Simulation summary

With r2SCAN+rVV10, we obtain for Pt (111) [Fm-3m] grown on Ta$_2$GaC (0001) [P6$_3$/mmc] a work of separation of 6.21 J/m², a shortest distance across of 2.52 Å and a contact potential of 0.791 eV.
Calculations on Ge$_3$N$_4$ (10-10) [P31c] covered by Fe (110) [Im-3m] with r2SCAN+rVV10 with HSE06 band edges (remark: this method failed a lab check: a barrier's change between two metals on one substrate) yield an electron barrier of 1.36 eV and a hole barrier of 2.46 eV.